Formula, Space group, Functional, net magnetic moment μ [μB/atom]
VAlO₄, C2/m, r2SCAN meta-GGA, 0.00